Eu3AuO6 (space group P-1) | r2SCAN meta-GGA | largest atomic moment: 5.99 μB | magnetisation: 1.47 T | lead of parallel spins over the best other order: 4 meV per magnetic atom
Co2VO4 (space group I4_1/amd) | r2SCAN+U | largest atomic moment: 2.58 μB